DFT results

crystal  symmetry  system  theory  remark  result  experiment
L12 FePd3  -  Pb_Pd defect, site fraction 1/24  PBEsol+DMFT  -  largest lasting moment of a d shell in the paramagnet 3.002 μB; largest instantaneous moment of a d shell 3.108 μB  -
B2 TiRu  Pm-3m  Mn_Ru defect, site fraction 1/16  HSE  doubtful  substitution energy 2.53 eV  -
Ta2SbO7F  Cmmm  -  GGA-PBEsol  -  mean electron mass 0.31 electron masses  -
MgMn2P2O8F2  P1  neutral Mn vacancy (site 2 of 2), 30-atom cell  r²SCAN  doubtful: the cell isn't fully relaxed  net spin moment of the cell 9 μB; largest spin moment on one atom 2.662 μB  -
In8N3As5  I-4m2  V_N^0 defect (site 1 of 2), pure-element reservoirs, 32-atom supercell  PET-OMat-S (machine-learned potential)  -  defect formation energy 0.21 eV  -
SrBi2O6  P-31m  Au_Bi defect, site fraction 1/6  r2SCAN+rVV10  -  theoretical widest gap near the Fermi level 1.842 eV; theoretical gap between filled and empty levels 1.842 eV  undoped SrBi2O6 (P-31m): optical gap 2.0 eV (diffuse reflectance)
Hf6MoAl  C2/m  Hf_Al^0 defect, pure-element reservoirs, 32-atom supercell  PET-OMat-S (machine-learned potential)  -  defect formation energy 1.88 eV  -
wadsleyite (Mg2SiO4)  Imma  Ga substituting for Si, 1 in 4  GGA-PBEsol  -  substitution energy 5.00 eV  -
RhNbO4 (001) surface  P2/c  t_film = 7.7 Å  r2SCAN+D3(BJ)  -  electron affinity 5.63 eV  -
MoVTe4  P-3m1  Vac_Te^0 defect (site 4 of 4), pure-element reservoirs, 36-atom supercell  r2SCAN+rVV10  -  defect formation energy 2.07 eV  -
NiAs-type AlAs  P63/mmc  Cr substituting for Al, 1 in 18  SevenNet-l3i5 (machine-learned potential)  -  substitution energy 0.07 eV  -
BaMoF6  R-3m  (11-20) surface, 7.5 Å film  GGA-PBEsol  -  ionization potential 5.03 eV  -